{"compound": "gas-phase reaction HfCl3(OiPr) → HfCl3(OH) + propene", "method": "transition-state theory on PBE0-D3(BJ)", "remark": "not checked against measurements", "log10 of the high-pressure-limit rate constant in s⁻¹ at 200 °C": -12.4, "log10 of the high-pressure-limit rate constant in s⁻¹ at 300 °C": -7.8, "log10 of the high-pressure-limit rate constant in s⁻¹ at 400 °C": -4.6}
{"compound": "gas-phase reaction InMe2(O2CH) → InHMe2 + CO2", "method": "transition-state theory on CCSD(T)//PBE0-D3(BJ)", "remark": "not checked against measurements", "log10 of the high-pressure-limit rate constant in s⁻¹ at 200 °C": -4.0, "log10 of the high-pressure-limit rate constant in s⁻¹ at 300 °C": -0.9, "log10 of the high-pressure-limit rate constant in s⁻¹ at 400 °C": 1.2}
{"compound": "gas-phase reaction SiH3(iBu) → SiH2 + isobutane", "method": "transition-state theory on PBE0-D3(BJ)", "remark": "not checked against measurements", "log10 of the high-pressure-limit rate constant in s⁻¹ at 200 °C": -17.5, "log10 of the high-pressure-limit rate constant in s⁻¹ at 300 °C": -12.1, "log10 of the high-pressure-limit rate constant in s⁻¹ at 400 °C": -8.3}
{"compound": "gas-phase reaction In(NEtMe)3 → InH(NEtMe)2 + MeN=CHMe", "method": "transition-state theory on ωB97M-V//PBE0-D3(BJ)", "remark": "not checked against measurements", "log10 of the high-pressure-limit rate constant in s⁻¹ at 200 °C": -2.6, "log10 of the high-pressure-limit rate constant in s⁻¹ at 300 °C": 0.1, "log10 of the high-pressure-limit rate constant in s⁻¹ at 400 °C": 2.1}
{"compound": "the gas-phase reaction SiCl3(OtBu) → SiCl3(OH) + Me2C=CH2", "method": "transition-state theory on ωB97M-V//PBE0-D3(BJ)", "remark": "not checked against measurements", "log10 of the high-pressure-limit rate constant in s⁻¹ at 200 °C": -7.2, "log10 of the high-pressure-limit rate constant in s⁻¹ at 300 °C": -3.5, "log10 of the high-pressure-limit rate constant in s⁻¹ at 400 °C": -0.8}
{"compound": "the gas-phase reaction GaCl2(NHtBu) → GaCl2(NH2) + Me2C=CH2", "method": "transition-state theory on ωB97M(2)//PBE0-D3(BJ)", "remark": "not checked against measurements", "log10 of the high-pressure-limit rate constant in s⁻¹ at 200 °C": -19.2, "log10 of the high-pressure-limit rate constant in s⁻¹ at 300 °C": -13.4, "log10 of the high-pressure-limit rate constant in s⁻¹ at 400 °C": -9.4}
{"compound": "the gas-phase reaction TiCl3(OEt) → TiCl3(OH) + C2H4", "method": "transition-state theory on ωB97M(2)//PBE0-D3(BJ)", "remark": "not checked against measurements", "log10 of the high-pressure-limit rate constant in s⁻¹ at 200 °C": -11.3, "log10 of the high-pressure-limit rate constant in s⁻¹ at 300 °C": -6.9, "log10 of the high-pressure-limit rate constant in s⁻¹ at 400 °C": -3.8}
{"compound": "the gas-phase reaction InMe2(vinyl) → InHMe2 + C2H2", "method": "transition-state theory on PBE0-D3(BJ)", "remark": "not checked against measurements", "log10 of the high-pressure-limit rate constant in s⁻¹ at 200 °C": -11.3, "log10 of the high-pressure-limit rate constant in s⁻¹ at 300 °C": -7.0, "log10 of the high-pressure-limit rate constant in s⁻¹ at 400 °C": -3.9}
{"compound": "gas-phase reaction TiCl3(NHiPr) → TiCl3(NH2) + propene", "method": "transition-state theory on ωB97M(2)//PBE0-D3(BJ)", "remark": "not checked against measurements", "log10 of the high-pressure-limit rate constant in s⁻¹ at 200 °C": -15.6, "log10 of the high-pressure-limit rate constant in s⁻¹ at 300 °C": -10.4, "log10 of the high-pressure-limit rate constant in s⁻¹ at 400 °C": -6.7}
{"compound": "the gas-phase reaction Hf(iPr)Cl3 → HfHCl3 + propene", "method": "transition-state theory on r²SCAN-D4//PBE0-D3(BJ)", "remark": "not checked against measurements; the saddle lies below the separated products", "log10 of the high-pressure-limit rate constant in s⁻¹ at 200 °C": -1.2, "log10 of the high-pressure-limit rate constant in s⁻¹ at 300 °C": 1.3, "log10 of the high-pressure-limit rate constant in s⁻¹ at 400 °C": 3.0}
{"compound": "the gas-phase reaction BiH2(iBu) → BiH + isobutane", "method": "transition-state theory on ωB97M(2)//PBE0-D3(BJ)", "remark": "not checked against measurements; the products need a change of spin", "log10 of the high-pressure-limit rate constant in s⁻¹ at 200 °C": -2.9, "log10 of the high-pressure-limit rate constant in s⁻¹ at 300 °C": -0.1, "log10 of the high-pressure-limit rate constant in s⁻¹ at 400 °C": 2.0}
{"compound": "gas-phase reaction ZnMe(NHiPr) → ZnHMe + HN=CMe2", "method": "transition-state theory on r²SCAN-D4//PBE0-D3(BJ)", "remark": "not checked against measurements", "log10 of the high-pressure-limit rate constant in s⁻¹ at 200 °C": -3.5, "log10 of the high-pressure-limit rate constant in s⁻¹ at 300 °C": -0.7, "log10 of the high-pressure-limit rate constant in s⁻¹ at 400 °C": 1.3}
{"compound": "the gas-phase reaction GeH3I → GeH2 + HI", "method": "transition-state theory on ωB97M(2)//PBE0-D3(BJ)", "remark": "not checked against measurements; the saddle lies below the separated products", "log10 of the high-pressure-limit rate constant in s⁻¹ at 200 °C": -8.9, "log10 of the high-pressure-limit rate constant in s⁻¹ at 300 °C": -4.8, "log10 of the high-pressure-limit rate constant in s⁻¹ at 400 °C": -1.8}
{"compound": "gas-phase reaction BCl2(NiPr2) → BHCl2 + iPrN=CMe2", "method": "transition-state theory on CCSD(T)//PBE0-D3(BJ)", "remark": "not checked against measurements", "log10 of the high-pressure-limit rate constant in s⁻¹ at 200 °C": -10.4, "log10 of the high-pressure-limit rate constant in s⁻¹ at 300 °C": -6.2, "log10 of the high-pressure-limit rate constant in s⁻¹ at 400 °C": -3.2}
{"compound": "gas-phase reaction Al(tBu)Cl2 → AlHCl2 + Me2C=CH2", "method": "transition-state theory on ωB97M-V//PBE0-D3(BJ)", "remark": "not checked against measurements", "log10 of the high-pressure-limit rate constant in s⁻¹ at 200 °C": -4.9, "log10 of the high-pressure-limit rate constant in s⁻¹ at 300 °C": -1.9, "log10 of the high-pressure-limit rate constant in s⁻¹ at 400 °C": 0.2}
{"compound": "gas-phase reaction Zr(tBu)(NMe2)3 → ZrH(NMe2)3 + Me2C=CH2", "method": "transition-state theory on ωB97M(2)//PBE0-D3(BJ)", "remark": "not checked against measurements", "log10 of the high-pressure-limit rate constant in s⁻¹ at 200 °C": -1.6, "log10 of the high-pressure-limit rate constant in s⁻¹ at 300 °C": 1.0, "log10 of the high-pressure-limit rate constant in s⁻¹ at 400 °C": 2.8}
{"compound": "gas-phase reaction SnH3(NEt2) → SnH4 + EtN=CHMe", "method": "transition-state theory on ωB97M(2)//PBE0-D3(BJ)", "remark": "not checked against measurements", "log10 of the high-pressure-limit rate constant in s⁻¹ at 200 °C": -15.1, "log10 of the high-pressure-limit rate constant in s⁻¹ at 300 °C": -10.1, "log10 of the high-pressure-limit rate constant in s⁻¹ at 400 °C": -6.6}
{"compound": "gas-phase reaction W(NMe2)6 → WH(NMe2)5 + MeN=CH2", "method": "transition-state theory on ωB97M(2)//PBE0-D3(BJ)", "remark": "not checked against measurements", "log10 of the high-pressure-limit rate constant in s⁻¹ at 200 °C": -15.3, "log10 of the high-pressure-limit rate constant in s⁻¹ at 300 °C": -10.1, "log10 of the high-pressure-limit rate constant in s⁻¹ at 400 °C": -6.5}
{"compound": "gas-phase reaction Zr(NMe2)3(NEt2) → Zr(NHEt)(NMe2)3 + C2H4", "method": "transition-state theory on ωB97M-V//PBE0-D3(BJ)", "remark": "not checked against measurements", "log10 of the high-pressure-limit rate constant in s⁻¹ at 200 °C": -17.0, "log10 of the high-pressure-limit rate constant in s⁻¹ at 300 °C": -11.7, "log10 of the high-pressure-limit rate constant in s⁻¹ at 400 °C": -8.0}
{"compound": "gas-phase reaction BH2(NiPr2) → BH + HNiPr2", "method": "transition-state theory on ωB97M(2)//PBE0-D3(BJ)", "remark": "not checked against measurements; the saddle lies below the separated products; the program warned about an electronic state", "log10 of the high-pressure-limit rate constant in s⁻¹ at 200 °C": -37.4, "log10 of the high-pressure-limit rate constant in s⁻¹ at 300 °C": -27.7, "log10 of the high-pressure-limit rate constant in s⁻¹ at 400 °C": -20.9}
{"compound": "gas-phase reaction Y(OiPr)3 → Y(OH)(OiPr)2 + propene", "method": "transition-state theory on PBE0-D3(BJ)", "remark": "not checked against measurements", "log10 of the high-pressure-limit rate constant in s⁻¹ at 200 °C": -17.2, "log10 of the high-pressure-limit rate constant in s⁻¹ at 300 °C": -11.9, "log10 of the high-pressure-limit rate constant in s⁻¹ at 400 °C": -8.1}
{"compound": "gas-phase reaction Zr(iBu)4 → ZrH(iBu)3 + Me2C=CH2", "method": "transition-state theory on ωB97M-V//PBE0-D3(BJ)", "remark": "not checked against measurements; the saddle lies below the separated products", "log10 of the high-pressure-limit rate constant in s⁻¹ at 200 °C": 2.3, "log10 of the high-pressure-limit rate constant in s⁻¹ at 300 °C": 4.2, "log10 of the high-pressure-limit rate constant in s⁻¹ at 400 °C": 5.6}
{"compound": "gas-phase reaction MoO(OtBu)4 → MoO(OH)(OtBu)3 + Me2C=CH2", "method": "transition-state theory on PBE0-D3(BJ)", "remark": "not checked against measurements", "log10 of the high-pressure-limit rate constant in s⁻¹ at 200 °C": -5.9, "log10 of the high-pressure-limit rate constant in s⁻¹ at 300 °C": -2.5, "log10 of the high-pressure-limit rate constant in s⁻¹ at 400 °C": 0.0}
{"compound": "the gas-phase reaction Y(OMe)3 → YH(OMe)2 + HCHO", "method": "transition-state theory on PBE0-D3(BJ)", "remark": "not checked against measurements; the saddle lies below the separated products", "log10 of the high-pressure-limit rate constant in s⁻¹ at 200 °C": -12.3, "log10 of the high-pressure-limit rate constant in s⁻¹ at 300 °C": -7.0, "log10 of the high-pressure-limit rate constant in s⁻¹ at 400 °C": -3.3}
{"compound": "gas-phase reaction Ti(iPr)(NMe2)3 → TiH(NMe2)3 + propene", "method": "transition-state theory on ωB97M(2)//PBE0-D3(BJ)", "remark": "not checked against measurements", "log10 of the high-pressure-limit rate constant in s⁻¹ at 200 °C": -3.8, "log10 of the high-pressure-limit rate constant in s⁻¹ at 300 °C": -0.9, "log10 of the high-pressure-limit rate constant in s⁻¹ at 400 °C": 1.1}
{"compound": "gas-phase reaction SiH3(OSiH3) → SiH2 + SiH3(OH)", "method": "transition-state theory on r²SCAN-D4//PBE0-D3(BJ)", "remark": "not checked against measurements; the saddle lies below the separated products", "log10 of the high-pressure-limit rate constant in s⁻¹ at 200 °C": -22.2, "log10 of the high-pressure-limit rate constant in s⁻¹ at 300 °C": -15.9, "log10 of the high-pressure-limit rate constant in s⁻¹ at 400 °C": -11.4}
{"compound": "gas-phase reaction SiF3(OMe) → SiHF3 + HCHO", "method": "transition-state theory on r²SCAN-D4//PBE0-D3(BJ)", "remark": "not checked against measurements", "log10 of the high-pressure-limit rate constant in s⁻¹ at 200 °C": -22.9, "log10 of the high-pressure-limit rate constant in s⁻¹ at 300 °C": -16.7, "log10 of the high-pressure-limit rate constant in s⁻¹ at 400 °C": -12.3}
{"compound": "gas-phase reaction InMe2(NHiPr) → InMe2(NH2) + propene", "method": "transition-state theory on r²SCAN-D4//PBE0-D3(BJ)", "remark": "not checked against measurements", "log10 of the high-pressure-limit rate constant in s⁻¹ at 200 °C": -14.7, "log10 of the high-pressure-limit rate constant in s⁻¹ at 300 °C": -9.7, "log10 of the high-pressure-limit rate constant in s⁻¹ at 400 °C": -6.2}
{"compound": "the gas-phase reaction Zr(NEtMe)(OMe)3 → Zr(NHMe)(OMe)3 + C2H4", "method": "transition-state theory on PBE0-D3(BJ)", "remark": "not checked against measurements", "log10 of the high-pressure-limit rate constant in s⁻¹ at 200 °C": -16.4, "log10 of the high-pressure-limit rate constant in s⁻¹ at 300 °C": -11.1, "log10 of the high-pressure-limit rate constant in s⁻¹ at 400 °C": -7.3}
{"compound": "gas-phase reaction SnMe3(OiPr) → SnHMe3 + Me2CO", "method": "transition-state theory on ωB97M(2)//PBE0-D3(BJ)", "remark": "not checked against measurements", "log10 of the high-pressure-limit rate constant in s⁻¹ at 200 °C": -9.6, "log10 of the high-pressure-limit rate constant in s⁻¹ at 300 °C": -5.7, "log10 of the high-pressure-limit rate constant in s⁻¹ at 400 °C": -2.9}
{"compound": "gas-phase reaction SnH3(SiH3) → SnH2 + SiH4", "method": "transition-state theory on ωB97M(2)//PBE0-D3(BJ)", "remark": "not checked against measurements", "log10 of the high-pressure-limit rate constant in s⁻¹ at 200 °C": -3.1, "log10 of the high-pressure-limit rate constant in s⁻¹ at 300 °C": -0.2, "log10 of the high-pressure-limit rate constant in s⁻¹ at 400 °C": 1.8}
{"compound": "the gas-phase reaction Pb(NEt2)2 → Pb(NHEt)(NEt2) + C2H4", "method": "transition-state theory on ωB97M(2)//PBE0-D3(BJ)", "remark": "not checked against measurements", "log10 of the high-pressure-limit rate constant in s⁻¹ at 200 °C": -13.7, "log10 of the high-pressure-limit rate constant in s⁻¹ at 300 °C": -9.0, "log10 of the high-pressure-limit rate constant in s⁻¹ at 400 °C": -5.6}